{"formula": "Ba2NbSnO6", "sg": "P4/mmm", "xc": "PBE", "a-axis length [Å]": 4.193, "c [Å]": 8.445, "density [g/cm³]": 6.513, "average nearest-neighbor distance ⟨dNN⟩ [Å]": 2.231, "min. Nb–1NN distance [Å]": 1.964, "longest Nb bond length in the first coordination shell [Å]": 2.096}
{"formula": "SbVO4", "sg": "I-4m2", "xc": "PBEsol", "remark": "not the ground state; doubtful", "largest atomic spin magnetic moment [Bohr magnetons]": 1.331}
{"formula": "Ga4TeSeS2", "sg": "P3m1", "case": "-1.2% biaxial strain in the (0001) plane", "xc": "PBE+D3(BJ)", "a-axis length [Å]": 3.731, "c [Å]": 15.86, "density [g/cm³]": 4.774, "average nearest-neighbor distance ⟨dNN⟩ [Å]": 2.441, "min. S–1NN distance [Å]": 2.389, "longest S bond length in the first coordination shell [Å]": 2.392}
{"formula": "Pb2HfZrO6", "sg": "P4mm", "case": "+2% (100) biaxial strain, out-of-plane dimension fixed", "xc": "PBEsol", "CBM effective mass [m_e]": 0.34}
{"formula": "WMoN2", "sg": "P-3m1", "xc": "SevenNet-l3i5 (machine-learned potential)", "remark": "without LO-TO splitting", "ω_max(Γ) [1/cm]": 442}
{"formula": "RuCo2NiSi8", "sg": "Pmmm", "xc": "PBE", "computed bandgap energy [eV]": 0.00}
{"formula": "PbAlAsSe", "sg": "P4/mmm", "xc": "r²SCAN", "cell volume per atom [Å³/atom]": 23.9}
{"formula": "AuAlAsBr", "sg": "R3m", "xc": "PBE", "CBM effective mass [m_e]": 0.16}